Computed values

- Co at the (10-13)[1-210] symmetric tilt grain boundary in hcp Ru, substituting for Ru 2.6 Å from the boundary plane, one solute atom per 0.67 nm²: r2SCAN (remark: this method missed its lab check) dopant or impurity segregation energy, bulk Ru substitutional site as zero (negative if trapped) -0.03 eV